Calculated properties

hydroxylated anatase TiO2(001), with 4.7 terminal OH per nm², surface O atom (bonded to Ti, and to Ti of the adsorbate; 0.4 Å below the adsorbate-free surface's top heavy atom) beside the adsorbed product of the step O-H* + TiI4 → O-TiI3* + HI, coverage 0.78 per nm² by PBEsol ΔSCF on r2SCAN+rVV10 geometries (remark: its lab check passed, but had no case like this; the real surface's full reconstruction is left out; the product may have lower forms) → BE(O 1s) relative to E_vac of the surface prior to adsorption (single-line experimental calibration) 535.61 eV, binding energy offset of the oxygen 1s photoemission peak from the substrate's own peak -0.08 eV
antipolar Pbca phase of ZrO2 with La and Ta substituted on 6.25% and 6.25% of the cation sites, respectively, Zr28La2Ta2O64 SQS supercell, one configuration, matched to the polar phase's (001) plane at 0% biaxial strain, own lowest-energy orientation by r2SCAN+rVV10 (remark: not checked against measurements) → energy difference from the polar Pca2_1 film, E − E_film(Pca2_1) -13.0 meV per formula unit